Calculated properties

WS2 (space group P63/mmc), sheet, 1 layer
functional: GLLB-SC
hole effective mass mh* harmonically averaged over directions: 0.412 m_0